Computed values

| Crystal | Case | Functional | Remark | Result |
|---|---|---|---|---|
| H interstitial near the a-SiO2/β-Ga2O3(-201) interface | within amorphous SiO2, 5.9 Å off interface 2, attached to 1 O in charge state q = +1, to 1 Si in charge state q = -1 | DFT-HSE06 | one site in one model; includes a wider rearrangement of the stack; not converged with the cell's size; its depth differs with its charge; this method missed its lab check; includes rebonding | mass-weighted distortion ΔQ (+1/-1) 19.7 amu^½ Å |
| Si (silicon) | substitutional tellurium dopant neighboring a substitutional bismuth dopant, total magnetic moment 1 μB for q = +2 and 0 μB for q = +1 | DFT-HSE06 | one charge is never the lowest (negative U); it has rearranged away from the named sites; the pair isn't bound at some charges | total mass-weighted distortion ΔQ (+2/+1) 9.40 amu^½ Å; max. atomic displacement, +2/+1 0.62 Å |